| Compound | System | Method | Remark | Shortest adsorbate–surface C–Zr distance [Å] | Shortest adsorbate–surface Mg–F distance [Å] | Largest Δd(Mg-C) on adsorption [Å] | Largest C-C bond length change, adsorbed minus free molecule [Å] | Largest Δd(C-H) on adsorption [Å] |
|---|---|---|---|---|---|---|---|---|
| MgCp2 adsorbed on fluorinated monoclinic ZrO2(-111), with 18.0 F per nm² | molecular adsorption, coverage 0.75 nm⁻² | r2SCAN+rVV10 | partly dissociated, with a bond stretched by over 18%; the surface is metastable, as it has a lower form; a bond of the surface opens | 2.43 | 1.96 | 1.730 | -0.043 | 0.010 |